Computed values

| crystal | symmetry | system | method | density of states within about 0.4 eV of the Fermi level [states/eV per atom] |
|---|---|---|---|---|
| TaS5 | P21/m | - | LDA | 0.280 |
| BiHf₆Pt | Pm-3, No. 200 | point defect V_Bi×, 32-atom cell | WC | 0.976 |